cubic silicon in Fd-3m, Sb replacing Si at the 90° Lomer dislocation, Burgers vector 1/2⟨110⟩, line along ⟨110⟩, glide plane (001), core structure: 5/7 ring, one defect per 15.4 Å of line / r²SCAN (remark: the crystal between the cell's cores is strongly sheared) / d_min(Sb–X) in bulk, X = any neighboring atom, charge state +1 2.56 Å / Löwdin atomic charge on Sb in the bulk (q = +1) 0.34 e